A Si-on-Y substitution adjacent to a Zr-on-Y substitution in bixbyite yttrium oxide (charge -1, C1 symmetry) was studied in HSE06 at r2SCAN's lattice, where its average distance between the defect Si atom and 2 neighboring O atoms equals 1.712 Å.
Within DFT-r2SCAN, an Al-on-La substitution adjacent to a Si-on-La substitution in hexagonal lanthanum oxide in P-3m1 (charge -1, C1 symmetry) (remark: the structure may be metastable in r2SCAN) is found to have an average distance between the defect Si atom and 2 neighboring O atoms of 1.714 Å, an average distance between the defect Al atom and 4 neighboring O atoms of 1.793 Å and a net μ_spin of 0 μB.
Within PBEsol at r2SCAN's lattice, a Si-on-Hf substitution adjacent to an O vacancy in ordered Hf0.5Zr0.5O2 in Pc (polar orthorhombic phase, Hf and Zr in alternate (001) planes, charge -1, at a 3-fold site of O, C1 symmetry) is found to have an average distance between the defect Si atom and 2 neighboring O atoms of 1.743 Å.